DFT results

formula	symmetry	case	functional	remark	specific surface energy [J/m^2]
rhombohedral As<sub>2</sub>CdSn<sub>2</sub> (11-20) surface	R-3m, No. 166	8.1 Å film	optB88-vdW	doubtful: it includes the strain energy of another functional's geometry	0.62
orthorhombic N<sub>3</sub>WY (001) surface	Cmcm, No. 63	6.0 Å film	PET-OMAD-S (machine-learned potential)	-	1.12
SnS	P4/nmm	(110) surface, 8.8 Å film	DFT-PBEsol	-	0.28
Sr5S4Se	C2/m	(100) surface, 12.3 Å film	TM	doubtful: it includes the strain energy of another functional's geometry	1.27
trigonal AlCuW (0001) surface	P3<sub>1</sub>12, No. 151	4.2 Å film	r2SCAN+SOC	doubtful: it includes the strain energy of another functional's geometry	1.79
tetragonal ordered NiGa<sub>0.8</sub>Al<sub>0.2</sub> (101) surface	P4/mmm, No. 123	8.5 Å film	DFT-PBEsol	-	2.10
FeCoPd4	P4/mmm	(110) surface, 7.6 Å film	DFT (r2SCAN)	-	1.81
orthorhombic Al<sub>2</sub>GaRu<sub>3</sub> (010) surface	Cmmm, No. 65	12.6 Å film	HSE03	doubtful: it includes the strain energy of another functional's geometry	2.52
Rh3Cu7	C2/m	(100) surface, 12.9 Å film	PET-OMat-S (machine-learned potential)	-	2.08
monoclinic C<sub>2</sub>Hf<sub>2</sub>Ti (001) surface	C2/m, No. 12	5.9 Å film	PET-OMat-S (machine-learned potential)	-	1.82
monoclinic Au<sub>6</sub>Mn<sub>2</sub>Pd<sub>3</sub> (100) surface	C2/m, No. 12	8.6 Å film	DFT-PBEsol	-	1.58
Ti3FeRh2	P4/mmm	(110) surface, 8.2 Å film	DFT (r2SCAN)	-	2.24
orthorhombic GaIn<sub>2</sub>Mg<sub>3</sub> (010) surface	Cmmm, No. 65	13.6 Å film	DFT (r2SCAN)	-	0.65
orthorhombic Fe<sub>2</sub>Ir (001) surface	Cmcm, No. 63	8.0 Å film	hybrid DFT (HSE06)	not the ground state; doubtful: it includes the strain energy of another functional's geometry	1.14
MgZnS2	Pmc21	(010) surface, 13.5 Å film	hybrid DFT (HSE06)	-	0.57
hexagonal Br<sub>3</sub>Ce (0001) surface	P6<sub>3</sub>/m, No. 176	12.9 Å film	DFT-PBEsol	-	0.32